{"compound": "hexagonal WN (tungsten mononitride)", "space_group": "P63/mmc", "system": "(10-10) surface, 4.9-Å-thick slab", "method": "DFT-PBEsol", "surface energy [J m-2]": 1.42}
{"compound": "trigonal GaAlNP", "space_group": "P3m1", "system": "(11-20) surface, 10.6-Å-thick slab", "method": "DFT-PBE", "surface energy [J m-2]": 0.26}
{"compound": "orthorhombic FePtNi2 intermetallic", "space_group": "Pmmm", "system": "(110) surface, 6.3-Å-thick slab", "method": "DFT-PBEsol", "surface energy [J m-2]": 2.06}
{"compound": "4H-metallic silver", "system": "(0001) surface, 7.3-Å-thick slab", "method": "SCC-DFTB (tight binding)", "surface energy [J m-2]": 1.08, "observed": "Ag (Fm-3m): mean surface energy = 1.14 J/m² (crystal-vapour)"}